DFT results

According to DFT-HSE06, an O vacancy with added Cl near the interface of amorphous Al2O3 on amorphous InGaZnO4 (6.4 Å into the amorphous InGaZnO4 from interface 1) (remark: one site in one model; a metastable level; includes a wider rearrangement of the stack; this method missed its lab check) has a (+3/+2) charge transition level above the a-InGaZnO4 VBM of 1.08 eV.